First-principles data

DFT (r2SCAN) gives an O atom (bonded to 1 In, 1 Ga and 1 Zn; 3.63 Å from the defect) at an O vacancy (charge 0; the missing O was bonded to 2 In and 2 Zn; nearest metals In at 1.8 Å, In at 2.2 Å, Zn at 2.5 Å and Zn at 2.6 Å) in a-InGaZnO4 (low density, 5.24 g/cc) (remark: such values missed their lab check; a learned potential made the glass) a ¹⁷O C_Q of 5.06 MHz and an electric-field-gradient (EFG) asymmetry η of 0.40.
LAK on r²SCAN geometries gives an O atom (bonded to 4 In at 2.09 to 2.25 Å) in amorphous form of In2O3 (defect-free, quenched sample 4) (remark: such values missed their lab check; a learned potential made the glass) a ¹⁷O C_Q of -2.36 MHz.